Within HSE06, Si substituting for Al complexed with an interstitial H atom (Si_Al–H_i) in alpha-Al2O3 (q = -1, S = 1/2, approximately C3 symmetry) is found to have a net spin on all the Al atoms of 0.02 electrons, a net spin on all the H atoms of 0.01 electrons, a net spin on all the O atoms of 0.42 electrons and a net spin on all the Si atoms of 0.55 electrons.